DFT results

At the r2SCAN+U+rVV10 level, the (-212) facet of cobalt gold fluoride (CoAuF6) (space group P-1, no. 2) (top layer half a layer of F, then half a layer of F and F) shows a filled surface states above valence top of 0.23 eV and a tensile surface stress averaged over directions of 0.2 N/m. According to r2SCAN+U, the (103) facet of titanium oxide (Ti2O3) (space group Immm, no. 71) (top layer TiO, then O) has a filled surface states above valence top of 0.14 eV and a tensile surface stress averaged over directions of 2.3 N/m. According to r²SCAN, the (010) facet of lanthanum silver fluoride (La2AgF8) (space group C2/m, no. 12) (top layer F, then La) has a filled surface states above valence top of 0.23 eV and a tensile surface stress averaged over directions of 0.9 N/m. According to r2SCAN+U, the (121) orthorhombic perovskite ScCrO3 surface (top layer O, then 2 O, O, O, Sc and Sc) has a filled surface states above valence top of 0.56 eV, an empty surface states below conduction bottom of 0.38 eV and a tensile surface stress averaged over directions of 1.5 N/m. At the r²SCAN level, the (100) Sr2GeF8 surface (space group C2/m, no. 12) (top layer Sr, then 3 F) shows a filled surface states above valence top of 0.12 eV and a tensile surface stress averaged over directions of 0.4 N/m. At the r²SCAN level, the (100) facet of strontium cobalt nitride (Sr5Co2N4) (space group P4/ncc, no. 130) (top layer half a layer of Sr, then SrN) shows a filled surface states above valence top of 0.12 eV and a tensile surface stress averaged over directions of 0.3 N/m. According to r²SCAN, the (001) facet of PbBiO(AsO4) (space group C2/m, no. 12) (top layer O, then As) has a filled surface states above valence top of 0.13 eV and a tensile surface stress averaged over directions of 0.2 N/m. At the r2SCAN+U level, the (010) surface of SrCaMn2O6 (space group Pmc21) (ending in 2 O over O) shows a filled surface states above valence top of 0.24 eV and a tensile surface stress averaged over directions of 0.2 N/m. At the r²SCAN level, the (010) brannerite-type CuV2O6 surface (space group C2/m, no. 12) (top layer half a layer of CuV2O6, then CuV2O6) shows a filled surface states above valence top of 0.29 eV, an empty surface states below conduction bottom of 0.23 eV and a tensile surface stress averaged over directions of 1.4 N/m. At the r2SCAN+rVV10 level, the (100) Ca2Sb2S5 surface (space group P21/c, no. 14) (top layer S, then Ca) shows a filled surface states above valence top of 0.12 eV and a tensile surface stress averaged over directions of 0.5 N/m. At the r2SCAN+U level, the (010) facet of aluminum molybdenum oxide (AlMoO4) (space group Cmmm, no. 65) (top layer O, then AlMoO2) shows a filled surface states above valence top of 0.69 eV and a tensile surface stress averaged over directions of 1.1 N/m. According to r²SCAN, the (101) facet of strontium gallium niobium oxide (Sr2GaNbO6) (space group I4/m, no. 87) (top layer half a layer of Ga, then O) has a filled surface states above valence top of 0.15 eV, an empty surface states below conduction bottom of 0.65 eV and a tensile surface stress averaged over directions of -1.9 N/m. At the r2SCAN+U level, the (111) facet of aluminum vanadium tungsten oxide (AlVW2O8) (space group P2/c, no. 13) (top layer 2 O, then 2 O and 2 O) shows a filled surface states above valence top of 0.60 eV and a tensile surface stress averaged over directions of 1.7 N/m. At the r2SCAN+U level, the (100) FeIn(AsO4)2 surface (space group I-4m2, no. 119) (top layer 2 O, then FeInAs2O4) shows a filled surface states above valence top of 0.32 eV and a tensile surface stress averaged over directions of 2.0 N/m. According to r2SCAN+rVV10, the (110) K3DyAs2S8 surface (space group C2/c, no. 15) (top layer K, then As) (remark: 4f levels left out) has a filled surface states above valence top of 0.52 eV and a tensile surface stress averaged over directions of 0.2 N/m. According to r²SCAN, the (10-10) surface of SrMg5P4 (space group P-3m1) (ending in half a plane of Mg2P2 over half a plane of Mg2P2 and SrMg) has a filled surface states above valence top of 0.39 eV and a tensile surface stress averaged over directions of -0.6 N/m.